First-principles data

pristine Mo(110), C atom (in CH3; bonded to 3 H, and to 3 Mo of the surface) of reacted SiMe2(NMe2)2 (split into C5H15N2Si (on Mo) and CH3 (on Mo)), coverage 0.89 per nm² by PBEsol ΔSCF on r2SCAN+rVV10 geometries (remark: not checked against measurements; other products may be lower) => core-level C 1s binding-energy shift (relative to C bonded to 3 H and Si in gaseous SiMe2(NMe2)2, after adding the adsorbate-free surface's work function) -0.50 eV
bare Si(100) in the p(2×2) buckled-dimer reconstruction, C atom (bonded to 3 H and Si; one of 3 alike) of intact adsorbed SiMe3(NMe2), coverage 0.85 per nm² by r2SCAN ΔSCF on r2SCAN+rVV10 geometries (remark: not checked against measurements) => core-level C 1s binding-energy shift (relative to C bonded to 3 H and Si in gaseous SiMe3(NMe2)) -0.01 eV, initial-state part of the C 1s shift (relative to C bonded to 3 H and Si in gaseous SiMe3(NMe2)) 1.64 eV, final-state (screening) part of the C 1s shift (relative to C bonded to 3 H and Si in gaseous SiMe3(NMe2)) -1.65 eV